Simulation summary

[PBE+D3(BJ)] ScVTe10 (Amm2), freestanding sheet, layer count 1: highest spin moment of any atom = 1.080 μ_B
[r2SCAN meta-GGA] Na2Mn3O7 (P-1): highest spin moment of any atom = 2.844 μ_B
[DFT (PBEsol)] MnNiF4 (Cmmm): highest spin moment of any atom = 3.999 μ_B
[DFT (PBE)] TiVO4(010) surface (Pmn21), 11.1 Å slab: highest spin moment of any atom = 0.974 μ_B
[DFT (PBE)] Mg4AlNbO8 (I-4), neutral hydrogen in an interstitial position (H_i), 28-site supercell (remark: doubtful): highest spin moment of any atom = 0.606 μ_B
[BLYP] TiAl3O6 (R3): highest spin moment of any atom = 0.854 μ_B
[DFT (PBEsol)] Li3TaO4 (Pmn21), neutral tantalum self-interstitial (Ta_i), 32-site supercell (remark: doubtful): highest spin moment of any atom = 0.147 μ_B
[DFT (PBE)] Li2CrO3 (C2/c): highest spin moment of any atom = 1.896 μ_B
[DFT (PBE)] KCrS2(11-20) surface (R-3m), 7.2 Å slab: highest spin moment of any atom = 3.069 μ_B
[DFT (PBEsol)] cubic BaZrO3, nitrogen at the oxygen position (N_O), 8.33% N doping (remark: doubtful): highest spin moment of any atom = 0.522 μ_B
[DFT (PBEsol)] FeAlF5(100) surface (Immm), 9.0 Å slab: highest spin moment of any atom = 3.334 μ_B
[DFT (PBE)] KNa2AuO2 (Pnnm), neutral potassium vacancy (V_K), 24-site supercell: highest spin moment of any atom = 0.117 μ_B
[vdW-DF-C09] LiNiVO4 (Cmcm): highest spin moment of any atom = 1.532 μ_B
[r2SCAN meta-GGA] Na2FeO4 (Cmcm): highest spin moment of any atom = 1.300 μ_B
[HSE06 hybrid DFT] InSb, neutral antimony vacancy (V_Sb), 32-site supercell: highest spin moment of any atom = 0.034 μ_B
[r2SCAN meta-GGA] Cr3AlO4Cl4 (Amm2): highest spin moment of any atom = 2.911 μ_B